DFT results

crystal; system; theory; remark; mean bond distance of the stretching bonds [Å]
α-cristobalite SiO2(101) with 4.9 single silanols per nm²; "band of the symmetric Ga-C stretch of CH3 bonded to Ga (mixed with the Ga-O stretch of O bonded to Ga and Si; motion of the slab's own bonds; 2 modes per cell) at the reacting site after the step O-SiMe3* + GaMe3 → O-GaMe2* + SiMe4 (earlier: SiMe3(NMe2) binds at O-H and loses NMe2 as HNMe2), 1.6 nm² cell"; rev-vdW-DF2; the product may have lower forms; 1.956